Computed values

Calculations on tetragonal V3Mn2Fe [#123] with PBEsol+DMFT yield a largest lasting moment of a d shell in the paramagnet of 0.924 μB, a largest instantaneous moment of a d shell of 2.014 μB and a mass enhancement of the quasiparticles of 1.868.